Simulation summary

At the r2SCAN on HSE06 geometries level, C on O's site next to Sr on Hf's site in monoclinic HfO2 in P21/c (charge -1, spin 1/2, on the O site with 3 Hf at a mean 2.08 Å, about C1 symmetry, nucleus: Hf with 6 O at 2.02 to 2.29 Å and 1 C at 2.25 Å, 2.25 Å from the atom with the most spin) shows a net spin within the atom's Voronoi cell of 0.009 electrons. At the DD-PBE0 on HSE06 geometries level, Si on C's site next to vanadium (V, which isn't a vacancy) on Si's site in 4H-SiC in P63mc (4H polytype, charge +2, spin 1/2, on the hexagonal site of C and the hexagonal site of Si, about Cs symmetry, nucleus: Si with 3 C at 1.77 to 1.92 Å and 1 V at 2.17 Å, 2.17 Å from the atom with the most spin, mean of 3 alike) shows a net spin within the atom's Voronoi cell of 0.002 electrons.